Computed values

When C at the bcc Ta Σ5 (310)[001] symmetric tilt GB (solute coverage of one atom per 1.04 nm²) is calculated with DFT (PBEsol) (remark: the same calculation in r2SCAN missed its lab check), the segregation energy from interstitial solution in bulk tantalum to the energetically most favourable site (negative if bound) is -1.04 eV.